Simulation summary

* an intermediate of the gas-phase protolysis Ti(CH3)2Cp2 + HI → Ti(CH3)Cp2I + CH4, singlet, whose only reacting bonds are the old Ti-C and the new H-C: ωB97X-D3(BJ) scissile Ti–C bond distance 2.53 angstrom, Ti-C Mayer bond order (bond broken by the reaction) 0.43, scissile H–I bond distance 2.69 angstrom, H-I Mayer bond order (bond broken by the reaction) 0.15, r(Ti–I) for the bond made in the reaction 4.13 angstrom, Mayer bond order of the Ti–I bond formed in the reaction 0.21